DFT results

[SevenNet-l3i5 (machine-learned potential)] TiWC (I41md) (remark: doubtful: it relaxed to a cell whose proportions differ from the given one's by over 8%): bulk modulus = 224 GPa
[DFT (LDA)] rhombohedral Ba3Ca3Bi2SbH3 (R32, No. 155), at 2 GPa: calculated band gap = 0.54 eV